Computed values

Compound; Space group; System; Functional; Result
AuAgC2O6; R32, No. 155; 2 + 2 superlattice; DFT-r2SCAN; density of states within about 0.4 eV of the Fermi level 0.498 states/eV per atom
MoCs2I6; P-3m1, No. 164; -; MS-PBEl; "density of states within about 0.4 eV of the Fermi level 0.509 states/eV per atom; spin polarisation near the Fermi level 72.64 %; largest spin moment on one atom 1.911 μB"
Sc4Cu2ZnAl; R-3m; -; TASK; density of states within about 0.4 eV of the Fermi level 0.603 states/eV per atom
PtCoRuTa; Pmmm, No. 47; -; DFT-PBEsol; density of states within about 0.4 eV of the Fermi level 0.781 states/eV per atom
Co2Ir3Zn3; Pmmm, No. 47; 1 + 1 superlattice; AM05; "density of states within about 0.4 eV of the Fermi level 1.245 states/eV per atom; spin polarisation near the Fermi level -38.61 %; largest spin moment on one atom 1.419 μB"
NiPtCo2Fe2; P6mm, No. 183; 1 + 1 superlattice; DFT-PBEsol; "density of states within about 0.4 eV of the Fermi level 1.091 states/eV per atom; spin polarisation near the Fermi level -25.88 %; largest spin moment on one atom 2.305 μB; orbital moment of the most magnetic element 0.041 μB"
CoFeC; P2/m, No. 10; 1 + 1 superlattice; DFT-PBEsol; "density of states within about 0.4 eV of the Fermi level 0.984 states/eV per atom; spin polarisation near the Fermi level -35.47 %; largest spin moment on one atom 1.326 μB"
Al2CrMnV4; Pmmm, No. 47; 2 + 2 superlattice; v2-sregTM; density of states within about 0.4 eV of the Fermi level 1.060 states/eV per atom